## FeTh<sub>2</sub>B<sub>10</sub> in Pbam, No. 55
r2SCAN meta-GGA results
unscreened plasma energy of free electrons: 3.26 eV
least unscreened plasma energy over polarisations: 2.76 eV
lowest plasmon: 18.15 eV
sunlight absorbed by an opaque piece: 54 %
daylight through a 10 nm film: 35 %
width of hyperbolic range: 0.00 eV

## Ni<sub>2</sub>SrTeO<sub>6</sub> in R3, No. 146
r2SCAN+U results
electrons per atom (filled shells, Ni 3d): 8.2
band centre from the valence band top (filled shells, Ni 3d): -2.70 eV
electrons per atom (filled shells, Te 5s): 0.7
band centre from the valence band top (filled shells, Te 5s): -9.76 eV
electrons per atom (filled shells, Te 5p): 1.2
band centre from the valence band top (filled shells, Te 5p): -5.65 eV